Calculated properties

- K2UZrO6 [Fm-3m]: r2SCAN (remark: without LO-TO splitting) top optical phonon 838 cm⁻¹